Calculated properties

formula; space group; system; theory; remark; result
O_i in low-density a-InGaZnO4 (ρ = 5.24 g/cm³); -; at a site where it rests at charge 0 as a peroxide ion, with O bonded to Ga at 1.93 Å, Zn at 2.25 Å, In at 2.48 Å, and O bonded to Zn at 2.11 Å, In at 2.15 Å, Zn at 2.38 Å; r2SCAN meta-GGA; "a learned potential made the glass; not checked against measurements, and a related check on crystals missed; the RPA puts such levels lower in energy; one site in one model; includes a lasting rearrangement of the glass"; (0/-2) level's depth below the conduction band minimum 1.07 eV
nitrogen-on-oxygen substitutional defect in amorphous indium-gallium-zinc oxide (In:Ga:Zn molar ratio of 2:2:1); -; O site, first coordination shell in the undefected structure: 2 Ga (1.86, 1.92 Å) + 1 In (2.17 Å); HISS; "a learned potential made the glass; not checked against measurements, and a related check on crystals missed; a single hole may be bound too weakly; one site in one model"; "(+1/0) level's depth below the conduction band minimum 1.62 eV; (+1/0) level relative to the valence band maximum 1.81 eV"
F-doped amorphous Ga-Zn-O (one F_O, Ga:Zn = 1:1); -; at an O position whose bonds measured 1.92 and 1.96 Å to Ga and 2.00 and 2.21 Å to Zn before the defect was created; HSE06 (relaxed in HSE06); "a learned potential made the glass; not checked against measurements; one site in one model"; (+1/-1) level's depth below the conduction band minimum -0.28 eV
2H-MoS2; P63/mmc; interstitial W; HSE06 hybrid DFT; "a lower state may be missing; spin-orbit coupling matters here, and is left out; less sure for a partly filled d or f shell; a charge may not be stable; this method missed its lab check"; "(+2/+1) level's depth below the conduction band minimum 0.57 eV; (+1/0) level's depth below the conduction band minimum 0.37 eV; (0/-1) level's depth below the conduction band minimum 0.16 eV"
H_i in a-In-Ge-O (In:Ge = 5:1); -; mean of the values at the individual sites; HISS; "a learned potential made the glass; not checked against measurements"; energy below the CB edge at which the +1 and -1 charge states have equal formation energies (only the hydride counted for -1) -0.96 eV
self-trapped holes (a peroxide at charge +2) in amorphous In-Ga oxide (In:Ga = 1:5); -; averaged over VBM sites; HSE06 hybrid DFT; "a learned potential made the glass; not checked against measurements, and a related check on crystals missed"; "(+2/0) level's depth below the conduction band minimum 2.11 eV; (+2/0) level relative to the valence band maximum 0.99 eV"
O vacancy in amorphous In2O3 (in cells of 150 atoms); -; O site coordinated to 3 In, mean of 7 sites; HSE06 hybrid DFT; "a learned potential made the glass; not checked against measurements; the RPA puts such levels lower in energy; leaves out sites that trap nothing; some of its traps are shallow in r2SCAN, and may ionise in a larger cell"; "(+2/0) level's depth below the conduction band minimum -0.84 eV; (+2/0) level depth below EC, both charge states fixed at one site -0.72 eV"